Calculated properties

## transport of a substitutional Ru atom with an accompanying vacancy on the Rh sublattice along the Σ3 (112)[1-10] symmetric tilt grain boundary of CsCl-prototype RhAl
r2SCAN results
remark: not checked against measurements
segregation energy relative to the same defect in bulk RhAl (negative = favourable): -0.07 eV